Calculated properties

Q: What does r2SCAN+rVV10 give for the ligand transfer F* + SiCl3(CH3) → Cl* + SiFCl2(CH3), which hands Cl to a top Al atom (originally bonded to 3 O and 3 F) on fluorinated α-Al2O3(0001) with 15.3×10¹⁴ F/cm² (1.37 nm² supercell) (remark: not checked against measurements; a surface atom is also pulled from its site; the product has a lower form)?
A: The reaction energy ΔE = E(separated products) − E(separated reactants) is 2.35 eV and the desorption energy of the volatile product is 0.63 eV.

Q: What does r2SCAN+rVV10//rev-vdW-DF2 give for surface decomposition of SiF3I* to SiF3* + I* on the Si termination of tetragonal-phase MoSi2(112) (remark: not checked against measurements)?
A: The ΔE_rxn (species adsorbed separately) is -1.50 eV.

Q: What does RPBE//rev-vdW-DF2 give for the reaction Ru(PhEt)(chd)* + O* → Ru(chd)* + cyclo[C(CH2CH3)CH(O)CHCHCHCH]* on Ru(10-15) (PhEt: ethylbenzene, chd: 1,3-cyclohexadiene) (remark: this method puts whole depositions too far uphill; a bond is so stretched that an adsorbate may be little more than its pieces)?
A: The ΔE_rxn (species adsorbed separately) is 1.03 eV.

Task: estimate the RPBE//rev-vdW-DF2 result for CHCHC* → CCHC* + H* on Rh(111) already carrying 4.0 × 10¹⁴ I adatoms/cm² (supercell area of 1.01 nm²) (remark: not checked against measurements).
Answer: ΔE_rxn (species adsorbed separately) 0.37 eV

Q: What does optB88-vdW//rev-vdW-DF2 give for AlH(Me-amd)* decomposition to AlH* and Me-amd* on Cu(111) (Me-amd: N,N'-dimethylacetamidinate) (remark: this method puts whole depositions too far uphill)?
A: The ΔE_rxn (species adsorbed separately) is 1.15 eV.

Task: estimate the rev-vdW-DF2 result for the Mo(321) surface reaction MoO(N(CH3)2) → MoO + N(CH3)2 (all species adsorbed) (remark: this method puts whole depositions too far uphill).
Answer: ΔE_rxn (species adsorbed separately) -0.47 eV

Task: estimate the r2SCAN+rVV10 result for the reaction [C4H10O3P]* + Ru(tmm)(CO)3 → [C4H10O3P]Ru(tmm)(CO)2* + CO (Ru(tmm)(CO)3 = tricarbonyl(trimethylenemethane)ruthenium) at a full inhibitor layer of butylphosphonic acid (bound by BuPO3H2 + OH* → PC4H10O3* + H2O; 3.3 per nm²), less one molecule per cell, on amorphous HfO2 surface bearing 6.7 OH groups per nm² (surface cell area 1.19 nm²) (remark: not checked against measurements; one patch of a glass that a learned potential made; the separated products may be too high).
Answer: net reaction energy with reactants and products at infinite separation 0.78 eV

Q: What does rev-vdW-DF2 give for the reaction I2* → 2 I* on Si-terminated NiSi2(111) (remark: not checked against measurements)?
A: The ΔE_rxn (species adsorbed separately) is -1.84 eV.

Task: estimate the optB88-vdW//rev-vdW-DF2 result for WF5(ads) → WF4(ads) + F(ads) on the W(110) surface (remark: this method puts whole depositions too far uphill).
Answer: ΔE_rxn (species adsorbed separately) -0.55 eV

Task: estimate the r2SCAN+rVV10//rev-vdW-DF2 result for the reaction Ir(acac)(CO)2* → Ir(CH3C(O)CC(CH3)O)(CO)2* + H* on Ir(211) (acac: acetylacetonate) (remark: this method puts whole depositions too far uphill).
Answer: ΔE_rxn (species adsorbed separately) -0.48 eV

Q: What does ωB97M-V//r2SCAN+rVV10 give for the etch step HBr(g) → Br (on 2 Zn) + H (on 1 O) (HBr splitting its H-Br bond, starting over In and O) on bare amorphous InGaZnO4 (1.16 nm² cell) (remark: not checked against measurements; one patch of a glass that a learned potential made)?
A: The energy of reaction, separated reactants to product is -2.86 eV.

Task: estimate the rev-vdW-DF2 result for the reaction TaH2Cp2* → TaHCp2* + H* on Si-terminated TaSi2(10-12) (remark: this method puts whole depositions too far uphill).
Answer: ΔE_rxn (species adsorbed separately) 0.05 eV

Task: estimate the rev-vdW-DF2 result for the reaction Ti(NH)Br2* → Ti(HBr)NBr* on N/Ti-terminated TiN(100) (remark: this method puts whole depositions too far uphill).
Answer: ΔE_rxn (species adsorbed separately) 2.79 eV

Q: What does rev-vdW-DF2 give for the reaction dmap* + CH3OH* → Hdmap* + CH3O* on Ni(111) (Hdmap: 1-dimethylamino-2-propanol, dmap: 1-dimethylamino-2-propoxide) (remark: not checked against measurements)?
A: The ΔE_rxn (species adsorbed separately) is 0.25 eV.

Task: estimate the optB88-vdW//rev-vdW-DF2 result for the formation of CH2CH* and H* from adsorbed CH3CH on (010)-oriented ScSi with Sc/Si surface termination (Miller indices for c < a < b) (remark: not checked against measurements).
Answer: ΔE_rxn (species adsorbed separately) -0.47 eV

Task: estimate the RPBE//rev-vdW-DF2 result for the reaction Ni(tmeda)Cl2* + SiI3* → Ni(tmeda)Cl* + SiClI3* on Ni-terminated δ-Ni2Si(100) (axes b < a < c) (tmeda: tetramethylethylenediamine) (remark: this method puts whole depositions too far uphill).
Answer: ΔE_rxn (species adsorbed separately) 0.34 eV

Task: estimate the optB88-vdW//rev-vdW-DF2 result for the reaction Pt(Cp)* → Pt* + (Cp)* on Si-terminated PtSi(011) (axes b < a < c) (remark: this method puts whole depositions too far uphill).
Answer: ΔE_rxn (species adsorbed separately) 0.40 eV

Q: What does RPBE//rev-vdW-DF2 give for H atom transfer from adsorbed CH3CHC to the Al-terminated θ-CuAl2(001) surface, leaving CH2CHC* (remark: not checked against measurements)?
A: The ΔE_rxn (species adsorbed separately) is 0.27 eV.

Q: What does RPBE//rev-vdW-DF2 give for the reaction C2H6* → 2 CH3* on Si-terminated C54-TiSi2(111) (remark: not checked against measurements)?
A: The ΔE_rxn (species adsorbed separately) is 0.37 eV.

Task: estimate the ωB97M-V//r2SCAN+rVV10 result for the reaction OH* + CF3C2H4SH → C3H4F3S* + H2O on amorphous SiO2 with a methylated surface, used as a model of SiOCH, having 2.8 Si-CH3 and 1.4 OH per square nanometer (surface cell area 1.45 nm²) (remark: not checked against measurements; one patch of a glass that a learned potential made; the slab may have a lower form).
Answer: adsorbed-product state energy with respect to the isolated reactants 0.07 eV, net reaction energy with reactants and products at infinite separation 0.41 eV, ΔE_rxn (separated reactants → separated products, surface annealed) 0.27 eV and E_des of the gaseous product 0.34 eV

Task: estimate the RPBE//r2SCAN+rVV10 result for the reaction Be (adatom) + Al (top layer) → Be (top layer) + Al (adatom) (an adatom's exchange into the top layer) on clean (10-10) face of AlN (1.23 nm² supercell) (remark: not checked against measurements).
Answer: reaction energy, E(products) − E(reactants) -0.78 eV

Task: estimate the rev-vdW-DF2//r2SCAN+rVV10 result for the etch step (*Si)2(*SiCl)SiCl + HCl(g) → (*Si)2SiCl2 + *SiHCl (HCl breaking the Si-Si dimer bond; doped with P; P in place of a subsurface Si, two bonds from the site) on Si(100)-2×1 with the dangling bond of every dimer atom saturated by one Cl (cell area 1.18 nm²) (remark: not checked against measurements; a state is metallic, and so sensitive to the k-mesh; for very heavy doping, and the dopant's effect is uncertain by about 0.1 eV).
Answer: relative energy of the product (separated reactants = 0) -0.01 eV

Task: estimate the rev-vdW-DF2 result for Hf(NH)Cl3(a) → HfCl3(a) + NH(a), HfN(100), Hf/N termination (remark: this method puts whole depositions too far uphill; the program warned about an electronic state).
Answer: ΔE_rxn (species adsorbed separately) 2.31 eV